DFT results

1. Hf2BiNaO6 [C2/m], neutral Na_Hf, 30-atom simulation cell, with respect to the elemental phases: optPBE-vdW (remark: doubtful: it includes the strain energy of another functional's geometry) formation enthalpy 7.78 eV
2. HfTiSe2Te2 [P-3m1], neutral Te vacancy, 54-atom cell, from the pure elements: PET-OMat-S (machine-learned potential) (remark: doubtful: it includes the strain energy of another functional's geometry) formation enthalpy 2.05 eV